Simulation summary

Q: What does rev-vdW-DF2//r²SCAN+rVV10 give for the reaction N-H* + N-Al(NH2)2* → (N)2Al(NH2)* + NH3 (condensation; following N-H* + AlMe3 → N-AlMe2* + CH4 and then N-AlMe2* + NH3 → N-AlMe(NH2)* + CH4 and then N-AlMe(NH2)* + NH3 → N-Al(NH2)2* + CH4; the grafted Al is bonded to one N and one NH2 of the surface) on AlN(10-10) with NH2 and H coadsorbed on all surface Al and N sites, respectively (one per site) (simulation cell of area 0.93 nm²) (remark: not checked against measurements; may be largely strain; the path ends above the lowest product, and the step's own rise may be far lower)?
A: The effective barrier with desorption included (largest climb from any state to a later one along the reaction path) is 2.47 eV.

Q: What does LC-ωPBE-D3(BJ)/SMD//B3LYP-D4 give for the Si–H bond-breaking reaction of SiH(GeH3)F–H, a cluster model for SiGe, with OH⁻(aq) (microsolvated by 3 extra waters, 1 mol/L etchant, associative route) (remark: this method missed its lab check; the change with temperature is unreliable; rough, as its top isn't a saddle)?
A: The per-bond log10 TST rate (rate in s⁻¹) for 1 M etchant at T = 80 °C is 6.3.

Task: estimate the r²SCAN+rVV10//rev-vdW-DF2 result for SiH2Cl on Ni/Si-terminated NiSi(111) with 2.6 preadsorbed PF3 per nm² (A = 1.16 nm²) (remark: the same calculation in rev-vdW-DF2 missed its lab check on clean surfaces).
Answer: formation energy referenced to gas-phase SiH4, HCl and H2 -1.92 eV and adsorption energy difference from the bare surface (positive if weaker) -0.04 eV

Q: What does rev-vdW-DF2 give for the elementary step RuF4* → RuF3* + F* on the Al termination of RuAl(100) at 7.4 nm⁻² C precoverage (A = 1.07 nm²) (remark: this method missed its lab check on clean surfaces' barriers; the surface itself rearranges; the layer rearranges into a lower form than its reference; the layer has a lower arrangement that the search missed; counts from the reactant's rearranged layer; the search may have missed a lower arrangement of the layer; further bonds break past the saddle)?
A: The energy barrier for the surface reaction from the adsorbed initial state is 0.35 eV.

Task: estimate the PBEsol on HSE06 geometries result for Cl on O's site next to Hf on Zr's site in monoclinic ZrO2 in P21/c (charge 0, spin 1/2, on the O site with 3 Zr at a mean 2.09 Å, about C1 symmetry, nucleus: Zr with 7 O at 2.06 to 2.29 Å, 5.58 Å from the atom with the most spin) (remark: hardly checked against measurements for such a metal; much of the isotropic part may be the PAW potential's error; the isotropic part is numerically unsure by about 3 MHz; the orbital term is left out, and may be large; the isotropic part lacks core polarization).
Answer: isotropic component of the ⁹¹Zr hyperfine tensor -7.08 MHz

Q: What does r²SCAN molecular dynamics give for the recoil ejection of Hf from the surface of initially bare monoclinic HfO2(-111), then modified (O replaced by 2 Cl: 3.1 per nm²) (kick along the outward normal to the Hf atom, which has 4 Hf-O and 2 Hf-Cl bonds to the surface and lies 2.33 Å below the highest atom, 1.31 nm² cell at 0 K, one trajectory after a recoil of 21.91 eV, the departing fragment being the kicked atoms with any ligands that hung on them, less any that have broken away) (remark: may be off, as the trajectory didn't conserve energy well)?
A: The force pulling the departing fragment back at t = 10.52 fs is 7.04 eV/Å, the force pulling the departing fragment back at t = 22.73 fs is 7.72 eV/Å, the force pulling the departing fragment back at t = 36.5 fs is 6.22 eV/Å, the force pulling the departing fragment back at t = 49.27 fs is 6.33 eV/Å, the force pulling the departing fragment back at t = 67.8 fs is 5.83 eV/Å and the force pulling the departing fragment back at t = 89.2 fs is 5.96 eV/Å.

Q: What does ωB97X-D3(BJ) give for the reactant adduct in the vapor-phase ligand-exchange step ReCl5 + SiH2Cl2 → ReHCl4 + SiHCl3 (triplet spin state)?
A: The ΔS(298 K, 1 bar) relative to separated reactants is -136.1 J/(mol K), the Hirshfeld charge of the first reactant fragment is 0.08 e and the α minus β electron population on the first reactant's atoms is 1.99.

Q: What does PBEsol on r²SCAN geometries give for Ga on Ni's site in Ni3Si in Pm-3m (rich limits set by the pure elements or spontaneous vacancies, ignoring other compounds) (remark: not checked against measurements)?
A: The solution energy of Ga under Ni-rich conditions, relative to bulk Ga is 0.16 eV and the solution energy of Ga under Si-rich conditions, relative to bulk Ga is -0.55 eV.

Q: What does r²SCAN+rVV10 give for the removal of one surface atom as PdF2(g) on initially bare Pd(111), after adsorbing 22.9 F per nm² (0.79 nm² cell) (remark: not checked against measurements; a rebuilt layer, which a real surface needn't reach; an upper bound; its electronic state is in doubt; r2SCAN+rVV10's magnetism here may be an artefact)?
A: The removal energy of the most easily removed site found, with surface species providing any ligands is 3.45 eV.

Task: estimate the r²SCAN+rVV10 result for the band of the scissor of SiH2 bonded to two Si (one mode per cell) at the reacting site before the step H* + H* → H2(g) (with one atom from each of two neighbouring top atoms that aren't dimerised (SiH-H and GeH-H); each site atom also has an outer H) on hydrogen-terminated Si(001) 2×1 surface (simulation cell of 2.4 nm²) (remark: not checked against measurements).
Answer: out-of-plane IR intensity per cell 16 km/mol

Q: What does rev-vdW-DF2 give for SiH4* → SiH3* + H* on CoSi(100) (Co/Si-terminated) with 2.6 nm⁻² of preadsorbed acetylacetonate (1.56 nm² cell, acac: acetylacetonate) (remark: not checked against measurements)?
A: The reaction energy with each species adsorbed separately is 0.24 eV.

Task: estimate the r²SCAN-D4//ωB97X-D3(BJ) result for the gas-phase dissociation Ni(OH)(iPr-amd) → Ni(OH) + iPr-amd (iPr-amd: N,N'-diisopropylacetamidinato) (remark: not checked against measurements).
Answer: bond cleavage energy at 0 K 3.88 eV